First-principles data

Within r2SCAN+U, K<sub>2</sub>MnV<sub>2</sub>O<sub>7</sub> in P-42<sub>1</sub>m is found to have a computed minimum vertical gap between the valence and conduction bands of 2.46 eV. Within r2SCAN+U, Ca<sub>2</sub>CrVO<sub>6</sub> in P2<sub>1</sub>/c is found to have a computed minimum vertical gap between the valence and conduction bands of 1.17 eV. Within HSE06, Si<sub>7</sub>Se<sub>12</sub>S<sub>2</sub> in Ibam is found to have a computed minimum vertical gap between the valence and conduction bands of 3.38 eV, a density of 2.72 g cm⁻³ and an energy above the lowest-energy combination of other phases of 1 meV per atom. Li<sub>2</sub>In<sub>2</sub>TeS<sub>3</sub> in C2 was studied in HSE06, where its computed minimum vertical gap between the valence and conduction bands equals 2.75 eV.